a calculation of effective masses (r2SCAN on HSE06's structure, without spin-orbit coupling) predicts that Ra2LuSbO6 [Fm-3m] has an abs(E_v↑ − E_v↓) of 0.00 eV.
a calculation of effective masses (r2SCAN on HSE06's structure, without spin-orbit coupling) predicts that BiAlTeO6 [P-31c] has an abs(E_v↑ − E_v↓) of 0.00 eV.
a calculation of effective masses (r2SCAN on HSE06+D3's structure, without spin-orbit coupling) predicts that the tungsten sulfide WS2 [P63/mmc] has an abs(E_v↑ − E_v↓) of 0.00 eV.
a calculation of effective masses (r2SCAN on HSE06's structure, without spin-orbit coupling) gives Li5BiO5 [C2/m] an abs(E_v↑ − E_v↓) of 0.00 eV.
a calculation of effective masses (r2SCAN on HSE06's structure, without spin-orbit coupling) predicts that La3ONSe2 [C2/m] has an abs(E_v↑ − E_v↓) of 0.00 eV and a larger of mean m_e* and mean m_h* at the r²SCAN level of 2.92 mₑ.
a calculation of effective masses (r2SCAN on HSE06's structure, without spin-orbit coupling) predicts that K2RhInH6 [R3m] has an abs(E_v↑ − E_v↓) of 0.00 eV and a larger of mean m_e* and mean m_h* at the r²SCAN level of 3.04 mₑ.
a calculation of effective masses (r2SCAN on HSE06's structure, without spin-orbit coupling) gives the potassium yttrium oxide KYO2 [P63/mmc] an abs(E_v↑ − E_v↓) of 0.00 eV.
a calculation of effective masses (r2SCAN on HSE06's structure, without spin-orbit coupling) predicts that In2O2(CO3) [Pnma] has an abs(E_v↑ − E_v↓) of 0.00 eV.
a calculation of effective masses (r2SCAN on HSE06's structure, without spin-orbit coupling) predicts that CsPbBO3 [P213] has an abs(E_v↑ − E_v↓) of 0.00 eV.
a calculation of effective masses (r2SCAN on HSE06's structure, without spin-orbit coupling) gives BaSb2O6 [P-31m] an abs(E_v↑ − E_v↓) of 0.00 eV.
a calculation of effective masses (r2SCAN on HSE06's structure, without spin-orbit coupling) gives CuGa2Si2As5 [P1] an abs(E_v↑ − E_v↓) of 0.00 eV and a larger of mean m_e* and mean m_h* at the r²SCAN level of 0.35 mₑ.
a calculation of effective masses (r2SCAN on HSE06+D3's structure, without spin-orbit coupling) gives the lanthanum iodide LaI3 [Cmcm] an abs(E_v↑ − E_v↓) of 0.00 eV.